## a single Ga adatom on W(110)
GGA-PBEsol results
remark: the same calculation in r2SCAN+rVV10 missed its lab check on barriers
activation energy for adatom hopping along the easiest direction: 0.481 eV

## anatase (TiO2), Ag interstitial defect, in the lowest-energy configuration along its migration path
GGA-PBEsol results
remark: the supercell may bias an open shell's anisotropy; not checked against measurements
min eig(Pij), elastic dipole tensor, q = +2, EF − E_VBM = 0 (positive for expansion): 10.8 eV
intermediate principal component of the defect elastic dipole in charge state +2, Fermi energy at the valence-band maximum, positive for a defect that expands the host: 16.0 eV
largest elastic dipole eigenvalue at charge +2, Fermi energy at the valence-band maximum (positive if the lattice expands): 16.0 eV

## CdTe (F-43m, No. 216), shear plane (110), shear direction [1-10], remaining stresses zero
r²SCAN results
d(Cd–Te) of the most stretched bond at shear strain γ = 38.5%: 2.865 angstrom
d(Cd–Te) of the most stretched bond at shear strain γ = 42%: 2.873 angstrom
d(Cd–Te) of the most stretched bond at shear strain γ = 45.5%: 2.882 angstrom

## clean Cu(111), surface Cu atom (bonded to 9 Cu, and to O of the adsorbate; 0.1 Å above the adsorbate-free surface's top heavy atom; one of 2 alike) beside intact adsorbed SiMe2(OMe)2, surface coverage 1.14 nm⁻²
RPBE ΔSCF on r²SCAN+rVV10 geometries results
remark: its lab check passed, but had no case like this
Cu 2p3/2 core-level binding energy relative to EF (calibrated against one experimental peak): 932.46 eV
XPS chemical shift of Cu 2p3/2 from the substrate component: -0.35 eV

## SiH2(NHtBu)2 adsorbed on Si0.5Ge0.5(100), with OH on each dimer's Si and H on its Ge, on alternate sides of the row, non-dissociative adsorption, θ = 0.41 nm⁻²
r²SCAN+rVV10 results
remark: one random arrangement of the alloy
Q_Bader(adsorbate), net: 0.09 e
shift in the local vacuum level above the surface upon adsorption: -0.22 eV

## polar orthorhombic Hf0.5Zr0.5O2 (space group Pca2_1) with 6.25% of the cations replaced by Y and 6.25% by P, zero external stress, one Hf14Zr14Y2P2O64 SQS supercell, one domain, index 1 for the long axis and 3 for the polar axis, pointing along P relative to fluorite
LDA results
remark: not checked against measurements; functionals disagree widely
piezoelectric tensor component d33: -1.1 pm/V
effective piezoelectric coefficient d33,f of a clamped film along c: -2.57 pm/V

## V_O with H and F added, near the amorphous SiO2/amorphous InGaZnO4 interface, distance from interface 1 into the amorphous InGaZnO4: 6.4 Å
HISS results
remark: one site in one model; a nearby site is lower; a lower state of another sort isn't counted; a lower structure may be missing; not checked against measurements
passivation reaction energy (negative if exothermic) exchanging atoms with H2 molecules and F2 molecules, Fermi level at mid-gap of amorphous InGaZnO4: -5.49 eV
ΔEr of passivation by HF incorporation (ΔEr < 0 exothermic), EF = midgap of a-InGaZnO4: -2.45 eV

## reaction Zr(cyclo[CCHCHCHCH])CpCl2* → ZrCpCl2* + cyclo[CCHCHCHCH]* on Si-terminated ZrSi2(021) (axes c < a < b)
rev-vdW-DF2 results
remark: the saddle has no imaginary mode on a rigid slab; the barrier may be too low, as DFT didn't follow the whole path; DFT didn't follow the whole path
Zr-C bond length in the transition state (breaking bond): 3.71 angstrom
net adsorbate charge at the transition state from Bader analysis: -1.15 e
ZPE difference between transition state and initial state: -0.08 eV

## SiH3CH3* → SiH2CH3* + H* on Si-terminated RhSi(011) (MnP type, b < a < c) with 20.2 Rh nm⁻² preadsorbed, cell cross-section 1.58 nm^2
optB88-vdW//rev-vdW-DF2 results
remark: the same calculation in rev-vdW-DF2 missed its lab check on clean surfaces' barriers; it may split as it lands; the saddle has no imaginary mode on a rigid slab; the saddle is mainly another motion than the bond's breaking; further bonds break past the saddle
activation energy (Ea) relative to the adsorbed reactant state: 0.02 eV

## a-SiO2 (4.1 OH/nm²), Cl atom (in ClP; bonded to P) of the adsorbed product of the step O-H* + O-PCl2* → (O)2PCl* + HCl (earlier: PCl3 binds at O-H and loses Cl as HCl), surface coverage 0.69 nm⁻²
HSE06 ΔSCF on r²SCAN+rVV10 geometries results
remark: not checked against measurements; one small patch, and a learned potential made the glass; the surface is metastable, as it has a lower form; the product may have lower forms
Cl 2p3/2 binding energy minus that of Cl bonded to P in gaseous PCl3: -1.02 eV

## bare GaN(10-10), C atom (bonded to H, N and 2 C; one of 2 alike) of intact adsorbed SiH3(NiPr2), coverage 1.01 per nm²
PBEsol ΔSCF on r²SCAN+rVV10 geometries results
remark: not checked against measurements; at best metastable, as a reacted form is lower
core-level C 1s binding-energy shift (relative to C bonded to H, N and 2 C in gaseous SiH3(NiPr2)): -0.10 eV

## Ti2N (P4_2/mnm, No. 136), Nb_i diffusion
RPBE on r²SCAN geometries results
remark: not checked against measurements
migration energy along [1-10]: 0.96 eV
activation energy for migration in three dimensions: 1.16 eV
solution energy at the highest saddle point, relative to bulk Nb: 6.52 eV
energy of the true interstitial relative to the lowest-energy configuration, in which it occupies a host site: 0.46 eV
diffusion barrier between interstitial sites, excluding paths that rest on a host atom's site: 0.70 eV

## chlorinated m-HfO2(-111) with 9.2 Cl/nm², ligand transfer Cl* + HBr → Br* + HCl, which hands Br to a top Hf atom (originally bonded to 4 O and 3 Cl), 1.31 nm^2 surface supercell
r²SCAN+rVV10 results
remark: this method missed its lab check on barriers; a lower path may exist; includes the strain of a crowded layer
activation barrier relative to the adsorbed state: 1.51 eV
apparent activation barrier relative to the separated reactants: 1.29 eV
highest overall barrier between any state and a later state, with the desorption step counted: 1.51 eV

## a shorted capacitor of wurtzite AlN (0001) between Ru(0001) electrodes, 8 cation planes thick, hcp Ru strained to fit the film, abrupt single-domain model, with 2/3 N added for each outermost cation at its top interface, polarized away from the top interface
RPBE on r²SCAN+rVV10 geometries results
remark: not checked against measurements; sensitive to the k-mesh in the reference capacitor
ΔΦBn (top interface, vs. stoichiometric interface): -1.15 eV

## surface decomposition of MoO(OH)Cl2* to MoO2Cl2* + H* on the Si termination of Mo5Si3(110)
harmonic transition-state theory on r²SCAN+rVV10//rev-vdW-DF2 results
remark: the same calculation in rev-vdW-DF2 missed its lab check on barriers
log10 of the reverse rate constant in s⁻¹ at 300 °C, per site at unit coverages: 2.9

## 4H-SiC, Ti-Cl pair (Ti_Si–Cl_C), 4H polytype, charge +2, spin 1/2, on the quasi-cubic site of C and the quasi-cubic site of Si, about Cs symmetry, nucleus: Si with 4 C at 1.82 to 1.91 Å, 3.23 Å from the atom with the most spin, mean of 2 alike
HSE results
net unpaired spin inside the atomic Voronoi polyhedron: 0.005 electrons
PAW-sphere s spin population of the atom: 0.001 electrons
p-projected spin magnetization within the atom's PAW sphere: 0.002 electrons
atomic d spin population ρd (PAW sphere): 0.001 electrons

## polar orthorhombic HfO2 (space group Pca2_1) with 3.12% of the cations replaced by Mg and 6.25% by Nb, zero external stress, one special quasi-random Hf29Nb2MgO64 cell, domain-wall-free switching with interchange of the spacer and polar layers
GGA-PBEsol results
remark: not checked against measurements
energy difference between the reversed and initial states at fixed dopant positions: -1.7 meV per formula unit
ferroelectric polarization Ps along c, half of the total reversal 2P_s: 54.4 μC/cm²

## a single Zn adatom on bare Ge(100), with buckled dimers (p(2×2))
transition-state theory on PBEsol with r²SCAN+rVV10's prefactor results
remark: the same calculation in r2SCAN+rVV10 missed its lab check on barriers
surface-diffusion hop rate per path, second-lowest-barrier direction, 25 °C: 460 s⁻¹
surface-diffusion hop rate per path, second-lowest-barrier direction, 100 °C: 62000 s⁻¹
surface-diffusion hop rate per path, second-lowest-barrier direction, 250 °C: 1.7e+07 s⁻¹
surface-diffusion hop rate per path, second-lowest-barrier direction, 400 °C: 3.7e+08 s⁻¹

## additional O atom in a-Ti60Ni40, in a single cell, at the most stable site, nearest Ti atoms at 1.99, 2.07, 2.07, 2.11, 2.14, 2.19 Å
r²SCAN results
remark: a learned potential made the glass
Bader atomic charge q(O): -1.48 e
approximate partial atomic volume of oxygen: 2.7 Å³
Δμ_cell from adding O: 1.15 Bohr magnetons
max. host atom displacement (Ti moves most): 0.38 angstrom

## tetragonal SrTiO3, Ag replacing Ti, charge -2, spin 1/2, about Ci symmetry, nucleus: Ti with 6 O at 1.84 to 2.01 Å, 3.89 Å from the atom with the most spin, mean of 2 alike
PBEsol on HSE06 geometries results
remark: some of the distortion may be the host's own
net unpaired spin inside the atomic Voronoi polyhedron: 0.024 electrons

## AlAs, P interstitial defect, q = -1, defect density 1×10²⁰ cm⁻³, RTA at 300 K, without phonon-carrier scattering
r²SCAN + T-matrix and Boltzmann transport results
remark: this method missed its lab check on dopants that give free carriers; the defect's scattering is probably a little low
cut-off frequency below which phonon modes account for 50% of the lattice heat conduction: 1.6 THz
phonon MFP Λ at κ_cum/κL = 50%: 190 nm

## zinc-blende BN, vacancy-C pair (V_B–C_N), charge 0, spin 1, about C3v symmetry, nucleus: N with 3 B at 1.53 Å, with the most spin, mean of 3 alike
DD-PBE0 on HSE06 geometries results
a_iso(¹⁴N): 24.6 MHz
nitrogen-14 anisotropic hyperfine parameter (A∥ − a)/2: 15.0 MHz
quadrupolar coupling constant CQ for nitrogen-14: 2.18 MHz
net unpaired spin inside the atomic Voronoi polyhedron: 0.560 electrons

## amorphous GaZnO_x (Ga/Zn = 1/5), Zn atom (neighbours O at 1.92, 1.97 and 1.98 Å; H at 1.66 Å; nearest metal Zn at 2.52 Å; 1.66 Å from the defect) at interstitial H (charge -1; as H on metal; nearest metals Zn at 1.7 Å, Zn at 1.7 Å, Ga at 2.9 Å, Zn at 3.2 Å and Zn at 3.2 Å)
r²SCAN ΔSCF results
remark: not checked against measurements; a learned potential made the glass; usually not the lowest form at this charge; without the cell's charged background, about 0.2 eV higher per unit of positive charge
Zn 2p XPS binding energy shift vs. the mean over Zn atoms in the defect-free film: -0.31 eV

## interstitial O in the near-interface region of the Al2O3/GaN(0001) system, at 3.8 Å from interface 1 into amorphous Al2O3 (GaN (0001), Ga face, against Al2O3), q = 0: bonded to 2 Al + 1 O, q = -2: bonded to 3 Al
TASK results
remark: one site in one model; the same calculation in HSE06 missed its lab check
effective correlation energy U for defect charge q = -1: -0.48 eV

## diffusion of Ta along the Mo(110)–β-Si3N4(0001) coincidence boundary, lattices matched 15:2 by surface cells, in-plane rotation 19.5°, Si3N4 lattice strained to fit by 3.6% and 1.5%
GGA-PBEsol results
remark: the same calculation in r2SCAN missed its lab check; an idealized interface
segregation energy referenced to the solute's lowest-energy site in bulk Mo (negative values favor segregation): -0.33 eV

## Pd (Fm-3m, No. 225), Ar_i diffusion, Ar kicks out a host Pd in its rest configuration, highest-energy saddle point for 3D diffusion, 6×Pd around Ar, displaced host Pd
r²SCAN results
remark: run without spin, though r2SCAN would give the crystal moments
lower vibrational energy ħω of Ar perpendicular to the migration path (host atoms fixed): 22 meV
higher Ar vibrational frequency ħω normal to the jump path in a rigid host lattice: 41 meV

## amorphous SiOCN (hydrogen content 11 at.%, cell composition Si40O40N18C10H14), reaction Si-O + H2S → Si-SH + H-O of one molecule with one Si-O bond, at one 1.61 Å bond picked as typical, with the attacked Si bonded to 2 O, 1 N and 1 C, and the leaving O to 2 Si at an angle of 152° to the bond, in the product
r²SCAN+rVV10 results
remark: the glass is a bond-switching model; the attacked bond doesn't fully break
atoms-in-molecules (AIM) charge on the Si undergoing attack: 2.97 e
leaving O Bader charge: -1.56 e
partial charge (Bader) on the molecule's S: -0.62 e
partial charge (Bader) on the transferred H: 0.69 e

## InHCl2 + BH3 → InH2Cl + BH2Cl (gas-phase ligand exchange)
collision-limit rate theory on PBE0-D3(BJ)//ωB97X-D3(BJ) results
remark: not checked against measurements; no saddle was found, and the real rate may be far lower
upper limit to log₁₀ k at 100 °C (high-pressure limit, k in cm³ molecule⁻¹ s⁻¹): -9.7
upper limit to log₁₀ k at 200 °C (high-pressure limit, k in cm³ molecule⁻¹ s⁻¹): -9.5
upper limit to log₁₀ k at 300 °C (high-pressure limit, k in cm³ molecule⁻¹ s⁻¹): -9.4
upper limit to log₁₀ k at 400 °C (high-pressure limit, k in cm³ molecule⁻¹ s⁻¹): -9.4

## free-standing ZrO2 slab (parent phase: antipolar orthorhombic Pbca, orientation: (100), cation layers: 6), Miller indices referred to a 10.1 × 5.3 × 5.1 Å cell, 1 H2O adsorbed per 27 Å² surface cell on each side
one-shot HSE06 on r²SCAN+rVV10 orbitals and geometries results
remark: the same calculation in r2SCAN+rVV10 missed its lab check; the bare film is only metastable
E_ads per H2O on the clean slab (negative if exothermic): -1.656 eV

## Si3H8 on Si-terminated tetragonal WSi2(112) with 14.5 preadsorbed Si atoms/nm², cell cross-section 1.24 nm^2
rev-vdW-DF2 results
remark: this method missed its lab check on clean surfaces; the surface itself rearranges; the layer rearranges into a lower form than its reference; an adsorbed state may be short-lived; the search may have missed a lower arrangement of the layer
surface binding energy of the adsorbate, Eb (negative if bound): -0.81 eV
change in adsorption energy relative to the clean surface (positive = weaker binding): -0.26 eV

## a-ZrF4, reaction Zr(OCH3)2* + F* + Si(CH3)3(OCH3)(g) → Zr(OCH3)3* + SiF(CH3)3(g) at a top Zr atom (originally bonded to 6 F), 1.39 nm^2 surface supercell
rev-vdW-DF2//r²SCAN+rVV10 results
remark: not checked against measurements; a state may be metastable; one site of one small amorphous model
energy of reaction for ligand uptake: -0.23 eV

## reaction Rh(CH2CHCHCH2)(Cp)* → Rh(CH2CHCHCH)(Cp)* + H* on Rh(111) precovered with 10.2 O per nm², cell cross-section 1.57 nm^2
optB88-vdW//rev-vdW-DF2 results
remark: the same calculation in rev-vdW-DF2 missed its lab check on clean surfaces' barriers; any barrier to entering the layer is left out
energy of the activated complex relative to the reactant in the gas phase: -0.21 eV